First-principles data

[TiCl₄(H₂O)₂] in aqueous solution, singlet state, octahedral geometry by ωB97M-V/SMD//B3LYP-D4 with no outer waters → HOMO energy -10.635 eV, LUMO energy (may be a diffuse state) -1.481 eV, continuum solvation energy -99.2 kJ/mol, dipole moment 12.01 D
gaseous V(SiH3)Cl3⁻, triplet, anion of: trichloro(silyl)vanadium by ωB97X-D3(BJ) → V-Si distance 2.496 Å, V-Cl distance (center to ligand) 2.239 Å, smallest Cl-V-Cl angle 114 degrees, largest Cl-V-Cl angle 115 degrees, Cl-V-Si angle 104 degrees
organosilicate glass (SiCOH) with two methyl groups to three Si (modelled as Si27C18O45H54), reaction Si-CH3 + NH3 → Si-NH2 + CH4 of one molecule with one Si-CH3 bond, at one 1.83 Å bond picked for a low transition state, with the attacked Si bonded to 3 O and 1 C, and the leaving C to 3 H and 1 Si at angles of 110°, 110° and 112° to the bond by r²SCAN on r²SCAN+rVV10 geometries (remark: not checked against measurements; the glass is a bond-switching model) → energy of the molecule beside the bond before it reacts (relative to the free gas and the empty glass) 0.51 eV
clean Si(001)-2×1, calculated in a cell of four dimers, neutral Ge atom on Si's site, cell area 1.18 nm² by r²SCAN+rVV10 (remark: this method missed its lab check) → segregation energy from the ninth atomic layer to the top atomic layer (negative if favourable) -0.34 eV, segregation energy from the ninth atomic layer to the second atomic layer (negative if favourable) -0.02 eV, segregation energy from the ninth atomic layer to the third atomic layer (between the dimer rows) (negative if favourable) -0.04 eV, segregation energy from the ninth atomic layer to the third atomic layer (under a dimer row) (negative if favourable) 0.03 eV, segregation energy from the ninth atomic layer to the fourth atomic layer (between the dimer rows) (negative if favourable) -0.04 eV, segregation energy from the ninth atomic layer to the fourth atomic layer (under a dimer row) (negative if favourable) 0.02 eV
a-In-Zn-O (cation ratio In:Zn = 1:5), O atom (bonded to 1 In and 3 Zn; 3.95 Å from the defect) at interstitial H (charge +1; as a hydroxyl; nearest metals Zn at 2.5 Å, Zn at 2.5 Å, Zn at 2.5 Å, Zn at 2.6 Å and Zn at 2.7 Å) by LAK on r²SCAN geometries (remark: such values missed their lab check; a learned potential made the glass; the sign means little, as η is near 1) → quadrupole coupling C_Q of ¹⁷O -1.51 MHz
amorphous Si3N4 with 4.3 NH2 and 4.3 NH per nm², reaction hexyne → C6H10* (in which the surface's Si-N bond parts; hexyne = 3-hexyne), 1.16 nm² cell by ωB97M-V//r²SCAN+rVV10 (remark: not checked against measurements; its edge-sharing tetrahedra may be unusually reactive; one patch of a glass that a learned potential made; the reference surface relaxed to a lower form; the slab has a lower form; the surface rearranged as it relaxed) → reaction energy (from the separated reactants to the adsorbed products, with the surface annealed) -1.69 eV
aqueous cleavage of the Si-O bond of Si(CH3)3-OSi(OH)3 (a cluster model of a silylated oxide or low-k film) by water (helped by ethylenediamine), explicit solvation by 3 further H2O, 1 mol dm⁻³ etchant, by an associative mechanism by ωB97M-V/C-PCM//B3LYP-D4 (remark: this method missed its lab check) → Gibbs energy of the reactant complex relative to the separated reactants (25 °C) 7.5 kJ/mol, Gibbs energy of the first transition state relative to the separated reactants (Si-O forms, 25 °C) 97.9 kJ/mol, Gibbs energy of the intermediate relative to the separated reactants (adduct, 25 °C) 80.7 kJ/mol, Gibbs energy of the second transition state relative to the separated reactants (Si-O breaks, 25 °C) 80.6 kJ/mol, Gibbs energy of the product complex relative to the separated reactants (25 °C) 23.9 kJ/mol
gaseous WCl5(NHMe2), name: pentachloro(dimethylamine)tungsten by ωB97X-D3(BJ) → shortest W-Cl distance (center to ligand) 2.257 Å, longest W-Cl distance (center to ligand) 2.317 Å, W-N distance 2.303 Å, smallest Cl-W-Cl angle 89 degrees, largest Cl-W-Cl angle 177 degrees, smallest Cl-W-N angle 79 degrees